DFT results

Within r2SCAN, a (11-20)-oriented surface of CsLiSnCl6 (P312) (13.0 Å thick film) is found to have a calculated energy band gap of 1.93 eV.